| Compound | System | Theory | Remark | ΔS of reaction at 1 bar and 298 K [J/(mol K)] | Zero-point energy difference (products minus reactants) [kJ/mol] |
|---|---|---|---|---|---|
| homogeneous gas-phase protolytic reaction between GeH₂F₂ and HF producing GeHF₃ and H₂ | - | ωB97X-D3(BJ) | - | -25.7 | -12.2 |
| formation of [Cu(SiH₂Cl)(acac)Cl] from [Cu(acac)] and SiH₂Cl₂ by gas-phase oxidative addition | acac: acetylacetonate | ωB97X-D3(BJ) | a species has a lower, rearranged form; a species is a high-lying triplet, not what would really form | -129.7 | -2.7 |
| homogeneous gas-phase protolytic reaction between RhHF₅ and H₂ producing RhH₂F₄ and HF | - | ωB97X-D3(BJ) | a species has a lower, rearranged form; a species is a high-lying quartet, not what would really form | 30.9 | -3.4 |
| the gas-phase ligand exchange Pt(CH2CHCH2)2 + GeH4 → PtH(CH2CHCH2) + GeH3CH2CHCH2 | - | ωB97X-D3(BJ) | - | 70.2 | -0.6 |
| gas-phase protolysis Ru(acac)3 + HCl → Ru(acac)2Cl + Hacac | Hacac: acetylacetone (enol), acac: acetylacetonate | ωB97X-D3(BJ) | - | 58.0 | 9.6 |
| homogeneous gas-phase protolytic reaction between WO(CH₃O)₂F₂ and CH₃OH producing WO(CH₃O)₃F and HF | - | ωB97X-D3(BJ) | - | -24.4 | -5.9 |
| gas-phase ligand exchange Hf(N(CH3)2)3Cp + Zn(C2H5)2 → Hf(N(CH3)2)2(C2H5)Cp + Zn(N(CH3)2)(C2H5) | - | ωB97X-D3(BJ) | - | 6.1 | -0.2 |
| the gas-phase silylation Co(acac)2 + SiHCl3 → Co(SiCl3)(acac) + Hacac | Hacac: acetylacetone (enol), acac: acetylacetonate | ωB97X-D3(BJ) | - | 36.1 | 5.2 |
| homogeneous gas-phase protolytic reaction between Ga(CH₃)₂(OH) and H₂O producing Ga(CH₃)(OH)₂ and CH₄ | - | ωB97X-D3(BJ) | - | -17.6 | 4.2 |
| gas-phase reaction Ru(cyclo[CHCHCHCHN])(EtCp) + Si(OH)3(Si(OH)3) → Ru(Si(OH)3)(EtCp) + Si(OH)3(cyclo[NCHCHCHCH]) | second reactant: a molecular model of an oxygen vacancy, which is an Si-Si bond; surface modeled: silica | ωB97X-D3(BJ) | the new group bends back onto the metal, which a surface may not allow | 14.1 | -1.3 |
| bimolecular gas-phase exchange HfHCl₃ + SiH₄ → HfH₂Cl₂ + SiH₃Cl | - | ωB97X-D3(BJ) | - | 18.8 | -0.9 |
| gas-phase silylation reaction MoBr₄ + SiH₂Cl₂ → Mo(SiHCl₂)Br₃ + HBr | - | ωB97X-D3(BJ) | - | -6.0 | -6.0 |